Simulation summary

- Al4SiO8 in #12, Ti_Al defect, on the 4i (0.24, 0, 0.64) site: r2SCAN with HSE06 band edges PL band width W(300 K) for hole capture by the 0 state 0.77 eV